Calculated properties

[r2SCAN meta-GGA] ZnBe2Se3 [Cc], neutral selenium vacancy, Wyckoff position 4a at (0.14, 0.1, 0.39), Se-rich limit: ΔEf = 3.85 eV
[r2SCAN+rVV10 with HSE06 band edges] RbYS2 [R-3m], yttrium vacancy (remark: further charges may be stable): full width at half maximum of the emission band at 300 K for electron capture at charge -2 = 0.40 eV
[r2SCAN with HSE06 band edges] CdZnS2 [Pna21], native cadmium interstitial: unpaired electron number in the q = +2 state = 0.00, unpaired electron number in the q = +1 state = 1, unpaired electron number in the q = 0 state = 0.00
[r2SCAN with HSE06 band edges] orthorhombic As2O5, oxygen vacancy, 4a (0.1, 0.32, 0.54): transition level ε(-1/-2) measured from the VBM = 3.53 eV, transition level ε(-1/-2) measured down from the CBM = 0.24 eV
[r2SCAN+rVV10] Ba3Sb2O(100) surface [Pbam], top layer Ba, then Sb, from the bulk band edges: electron affinity χ = 1.84 eV
[HSE06 hybrid DFT] Dy2O3 [Ia-3], interstitial Dy (remark: 4f levels left out): transition level ε(+3/+2) measured from the VBM = 3.98 eV, transition level ε(+3/+2) measured down from the CBM = 1.50 eV, transition level ε(+2/+1) measured from the VBM = 4.57 eV, transition level ε(+2/+1) measured down from the CBM = 0.91 eV, transition level ε(+1/0) measured from the VBM = 4.74 eV, transition level ε(+1/0) measured down from the CBM = 0.74 eV
[r2SCAN meta-GGA] zinc-blende InP [F-43m], Cd on In's site next to interstitial H: binding energy Eb (positive means attraction) for (Cd_{In}-H_{i}) (q = 0) formed from Cd_{In} (q = -1) + H_{i} (q = +1) = 0.81 eV
[r2SCAN meta-GGA] Y3Co2Ge4 [C2/m], (010) surface, ending in Y3Co2Ge4 over Y3Co2Ge4: WF = 3.94 eV
[r2SCAN+rVV10] Tl4BiBr7 [C2/m]: hull distance = 65 meV per atom, E_coh = 2.73 eV/atom, ρ = 6.38 g cm⁻³, formation enthalpy with spin-orbit coupling = -0.784 eV/atom
[r2SCAN meta-GGA] BaRuZn2Ga [P4/mmm], (100) surface, ending in half a plane of BaZn over RuZnGa: WF = 2.71 eV
[r2SCAN+rVV10 with HSE06 band edges] ScInSe2 [R3m], magnesium on the scandium site, growth conditions most conducive to defect formation: defect formation energy ΔHD,q (q = 0, EF = EV) = 0.26 eV, defect formation energy ΔHD,q (q = -1, EF = EV) = 0.26 eV
[r2SCAN meta-GGA] antiperovskite Ni3CdN(111) surface, top layer a half layer of N, then Ni3Cd: surface energy = 1.65 J/m2
[r2SCAN meta-GGA] La4Ga6O15(100) surface [Ima2], top layer a half layer of O, then GaO2, from the bulk band edges: ionization potential = 5.93 eV
[HSE06 hybrid DFT] DyMoO4Cl(001) surface [C2/m], top layer O, then Mo, from the bulk band edges (remark: 4f levels left out): ionization potential = 8.78 eV
[r2SCAN meta-GGA] wurtzite ZnO [P63mc], Sn on Zn's site next to interstitial H (remark: Sn_Zn–H_i(+3) is lower with its parts further apart): binding energy Eb (positive means attraction) for (Sn_{Zn}-H_{i}) (q = +3) formed from Sn_{Zn} (q = +2) + H_{i} (q = +1) = -0.95 eV
[r2SCAN+rVV10] Ag2HgGeTe2S2 [C2], self-trapped hole (STH) (remark: no self-trapped carrier was found): polaron stabilization energy = 0.00 eV
[r2SCAN meta-GGA] CaVO3 [R-3c]: calculated band gap = 0.00 eV
[r2SCAN meta-GGA] C [Fd-3m], Mg on C's site next to Si on C's site: minimum energy found with respect to the nearest pair for charge -2 and defect–defect distance 2.52 Å = -1.95 eV, minimum energy found with respect to the nearest pair for charge -2 and defect–defect distance 2.95 Å = -1.86 eV, minimum energy found with respect to the nearest pair for charge -2 and defect–defect distance 3.56 Å = -1.52 eV
[r2SCAN meta-GGA] LaAsS [Pnma], dilute Al solute (remark: it replaces La): solution energy E_sol at solute saturation = 1.80 eV, volume change = -6.2 Å³ per solute atom
[r2SCAN meta-GGA] Sr6CaZr(BO3)6(3-2-12) surface [R-3], top layer O, then O: surface energy = 0.81 J/m2
[r2SCAN with HSE06 band edges] AgZn3GaS5 [P1], nickel on the zinc site, 1a (0.01, 0.79, 0.41) (remark: further charges may be stable): unpaired electron number in the q = +1 state = 3, unpaired electron number in the q = 0 state = 2, unpaired electron number in the q = -1 state = 1
[HSE06 hybrid DFT] BaCuV2O7(101) surface [Pnma], top layer 2 O, then Cu, V, 2 O and 2 O, from the bulk band edges: ionization potential = 8.91 eV
[HSE06 hybrid DFT] La0.375Y0.625ScO3 [Pnma], random alloy: calculated band gap = 6.04 eV
[r2SCAN meta-GGA] Zr4SiC3(10-12) surface [P63/mmc], top layer a half layer of Zr, then C, Si, a half layer of Zr, ZrC, a half layer of Zr, Zr, 2 C, C, Si, Zr, a half layer of Zr and ZrC: surface energy = 2.30 J/m2